## Mg6La4CuAg (Fmm2)
PET-OMAD-S (machine-learned potential) results
ΔHf: -0.12 eV atom⁻¹

## ScIn₂AlN₄ (I4̄)
DFT-PBEsol results
ΔHf: -0.79 eV atom⁻¹

## Nb2MoW (Ama2)
hybrid DFT (HSE06) results
ΔHf: 0.07 eV atom⁻¹

## Ga3PAsSb (Cm)
DFT (r2SCAN) results
ΔHf: -0.37 eV atom⁻¹

## LaPt₃P (P4mm)
PET-MAD-S 1.6 (machine-learned potential) results
ΔHf: -1.17 eV atom⁻¹

## Li₂TlAsS₄ (I4̄2m)
DFT-PBEsol results
ΔHf: -0.65 eV atom⁻¹

## Cu₈Al (I4/mmm)
PET-OMat-S (machine-learned potential) results
ΔHf: -0.08 eV atom⁻¹

## NaLiCdO₂ (P3m1)
DFT (r2SCAN) results
ΔHf: -1.54 eV atom⁻¹

## Cu₂Ag₂In (Cm)
DFT-PBEsol results
ΔHf: 0.04 eV atom⁻¹

## In₃Sn (Pmmn)
MS-B86bl results
ΔHf: 0.01 eV atom⁻¹

## ZnInGaSe4 (I-4)
hybrid DFT (HSE06) results
ΔHf: -0.75 eV atom⁻¹

## NaSrP (F4̄3m)
DFT (LDA) results
ΔHf: -0.83 eV atom⁻¹

## Pt₂Te₃S (P3̄m1)
HSE06+D3(BJ) results
ΔHf: -0.45 eV atom⁻¹

## FrBa2F5 (I4/mmm)
MS0 results
ΔHf: -3.51 eV atom⁻¹

## BaMg₂O₃ (Immm)
hybrid DFT (HSE06) results
ΔHf: -2.67 eV atom⁻¹

## dehydroxylated pyrophyllite (Al2Si4O11) (P-1)
r²SCAN+rVV10 results
ΔHf: -3.10 eV atom⁻¹

## IrRh₃ (Pmmm)
DFT-PBEsol results
ΔHf: -0.01 eV atom⁻¹

## MgNi₂Ga (P4/mmm)
DFT (r2SCAN) results
ΔHf: -0.28 eV atom⁻¹

## CdSn₄S₅ (R3̄m)
DFT (LDA) results
remark: doubtful: it includes the strain energy of another functional's geometry
ΔHf: -0.53 eV atom⁻¹

## InZnGa₆ (P4/mmm)
vdW-DF3-opt1 results
remark: doubtful: it includes the strain energy of another functional's geometry
ΔHf: 0.05 eV atom⁻¹

## In₆NP₂As₃ (P3m1)
N12 results
ΔHf: 0.00 eV atom⁻¹

## In₂GaAlAs₄ (P3m1)
DFT-PBEsol results
ΔHf: -0.25 eV atom⁻¹

## MgCdHgZnTe₄ (Pm)
PBEsol+D3(BJ) results
remark: doubtful: it includes the strain energy of another functional's geometry
ΔHf: -0.32 eV atom⁻¹

## Nb₅Pd (Cmmm)
optPBE-vdW results
ΔHf: -0.10 eV atom⁻¹